Computed values

CaCo2Ge2 [#139]; PBEsol+DMFT; maximum dynamically screened moment of a d shell in the paramagnetic state: 0.098 μB; instantaneous d-shell moment (maximum over sites): 1.387 μB; quasiparticle mass enhancement factor m*/mb: 1.283
PdAu5 [#65]; PBEsol+DMFT; maximum dynamically screened moment of a d shell in the paramagnetic state: 0.017 μB; instantaneous d-shell moment (maximum over sites): 0.615 μB; quasiparticle mass enhancement factor m*/mb: 1.008